DFT results

Li2BiCo3O8 in R-3m
functional: r2SCAN+U
calculated band gap: 1.68 eV